Within r²SCAN+rVV10//rev-vdW-DF2, Ru(tmm)(CO)3 adsorbed on Ru(0001) precovered with 3.1 tmm per nm² (1.59 nm² cell, tmm: trimethylenemethane) (remark: a rough estimate, and no saddle; the path's top lies elsewhere) is found to have an energy to press the molecule through the layer, relative to the gas of 0.47 eV.